DFT results

Calculations on a 2D sheet of ZrSnS4 with r2SCAN (remark: doubtful: it includes the strain energy of another functional's geometry) yield a formation energy per atom of -1.10 eV atom⁻¹.

With PBE, we obtain for HfO2 (P4_2/nmc) ((001) biaxial strain, ε = +0.75%) a softest optical mode frequency at q = 0 (negative if unstable) of -32.05 1/cm and a one-third of the trace of the high-frequency dielectric tensor of 5.034. In the lab, unstrained HfO2 (phase not stated) shows an electronic permittivity of 4 (from refractive index squared).

With PBE, we obtain for HfZr3S8 (Amm2) a calculated direct band gap of 0.927 eV.

Calculations on ZnSiO3 (C2/m) (-2.25% [010] uniaxial strain, lateral dimensions fixed) with PBEsol yield a me* of 0.34 m_e.

With PBE, we obtain for Zr5Fe4As4 (R3m) a largest single-site spin moment (m_max) of 0.010 Bohr magnetons.

With PET-MAD-S 1.6+D3(BJ) (machine-learned potential), we obtain for AlBNP (P-6m2) (+4.5% shear strain between [1-100] and [11-20]) a softest optical mode frequency at q = 0 (negative if unstable) of 46.52 1/cm.

With PET-OMat-S (machine-learned potential), we obtain for Ni2Ag3Cu11 (P3m1) a C44 of 37.05 GPa.

With PBEsol, we obtain for IrCu3N (Pm-3m) an average volume per atom of 11.1 Å3/atom.

With r2SCAN, we obtain for a 2D sheet of ZnCl2 a VBM depth below vacuum of 8.19 eV.

With r2SCAN+rVV10, we obtain for a 2D sheet of GeBiSbTe4 (biaxially strained in plane by -2%) (remark: doubtful: it includes the strain energy of another functional's geometry) a strain energy per atom of -0.711 meV atom⁻¹.

With PBE+U, we obtain for Rb2Fe2Ta4O13 (C2/m) a magnetization M of 0.38 μ_B/atom.

With PBEsol, we obtain for YPtBi (F-43m) an average volume per atom of 24.5 Å3/atom.

Calculations on Ag11CuSn4 (Pmm2) ((001) biaxial strain, ε = -2.4%) with revTPSS (remark: doubtful: the k-mesh, or the interpolation on it, may be too coarse) yield a near-Fermi-level density of states (DOS, window half-width ≈ 0.4 eV) of 0.272 states/eV per atom.

With PBEsol, we obtain for Cd4STe3 (Pmm2) (in the Hg4STe3 lattice) a bulk elastic modulus of 42 GPa.

With optB88-vdW, we obtain for TaNbW2 (C2/m) (C2/m atomic arrangement with 67% mixed pairs) an average volume per atom of 17.0 Å3/atom.

With GFN1-xTB (tight binding), we obtain for B3N2P (Cm) (+1.2% axial strain in the [010] direction) (remark: doubtful) a me* of 1.98 m_e.

With r2SCAN, we obtain for a 2D sheet of GeSnS2Se2 (uniaxial ε = -2.4% along the shortest lattice translation) a me* of 0.38 m_e.

With PBE, we obtain for Ni2Cu3 (C2/m) ((001) biaxial strain, ε = -1.2%) an average volume per atom of 11.3 Å3/atom.

Calculations on Ga2InN3 (Immm) with PBE yield an elastic-constant Debye temperature TD of 568.2 K.

Calculations on a sheet of WS2 (+0.5% uniaxial strain in its plane, at right angles to a shortest lattice vector) with Stillinger-Weber (force field) yield a softest optical mode frequency at q = 0 (negative if unstable) of 276.6 1/cm.

Calculations on TiWO5 (Pmn2_1) with PBEsol yield an average volume per atom of 13.0 Å3/atom.

With PET-OMat-S (machine-learned potential), we obtain for Al3SbAs2 (P3m1) an average volume per atom of 25.7 Å3/atom.

Calculations on Hf2ZrTi2N5 (Imm2) with PW91 yield a near-Fermi-level density of states (DOS, window half-width ≈ 0.2 eV) of 0.392 states/eV per atom.

Calculations on WTaCSi (R3m) with PET-OMAD-S (machine-learned potential) yield a formation energy per atom of -0.22 eV atom⁻¹.

Calculations on Hf3ZrO8 (P-4m2) (-2% biaxial strain in the (100) plane) with r2SCAN (remark: doubtful) yield a mh* (harmonic average over directions) of 1.704 m_e.

With PBEsol, we obtain for WTi3O8 (C2/m) (remark: doubtful: the run may have ended in a false, metastable or unconverged electronic or spin state) a near-EF spin polarization of 11.16 % and a largest single-site spin moment (m_max) of 0.145 Bohr magnetons.

With PET-OMAD-S (machine-learned potential), we obtain for Pb3HgSnS5 (I4mm) an average volume per atom of 24.4 Å3/atom.

Calculations on CsCl-type RbI with r2SCANh yield a calculated E_gap of 4.86 eV. Experiment gives RbI (rocksalt, Fm-3m) a band gap of 6.1 eV.

Calculations on Ir3Co (Cmmm) with PBEsol yield a near-Fermi-level density of states (DOS, window half-width ≈ 0.4 eV) of 1.185 states/eV per atom and a largest single-site spin moment (m_max) of 1.301 Bohr magnetons.

With rSCAN, we obtain for MnFe2Ni3 (P4/mmm) ((001) biaxial strain, ε = -0.5%) a calculated E_gap of 0.00 eV.

Calculations on HgGaSSe (P-6m2) with rVV10 (remark: without LO-TO splitting) yield a highest optical phonon frequency at Γ of 252 1/cm.

Calculations on SnSi3 (C2) with r2SCAN yield a near-Fermi-level density of states (DOS, window half-width ≈ 0.2 eV) of 0.122 states/eV per atom.